[HSE] ZB GaAs, substitutional magnesium impurity at the gallium site complexed with a substitutional oxygen impurity at the arsenic site, most stable geometry for each charge state: lowest principal value of the force dipole tensor at defect charge q = 0 (positive when it dilates the crystal) = -9.0 eV, intermediate eigenvalue of the elastic dipole tensor in charge state 0 (positive for lattice expansion) = -6.6 eV, P1 in the 0 charge state (elastic dipole principal values ordered P1 ≥ P2 ≥ P3, positive for dilatation of the crystal) = 1.7 eV